crystal & method & As-L bond length in the reactant (L = leaving ligand, bound through N) [angstrom] & total Wiberg-Mayer bond order to the leaving ligand & relaxed force constant of the cleaved bond, before cleavage [N/m] & Bader charge of the leaving ligand in the reactant [e] & electronic dissociation energy to unrelaxed fragments [kJ/mol] \\
\hline
the gas-phase reaction AsCl2(NCO) → AsCl2 + NCO & PBE0-D3(BJ) & 1.831 & 0.85 & 282 & -0.55 & 324 \\
gas-phase reaction AsH2(NHtBu) → AsH2 + NHtBu & PBE0-D3(BJ) & 1.843 & 0.96 & 290 & -0.46 & 262 \\
gas-phase reaction AsH2(NCO) → AsH2 + NCO & PBE0-D3(BJ) & 1.851 & 0.82 & 278 & -0.61 & 325 \\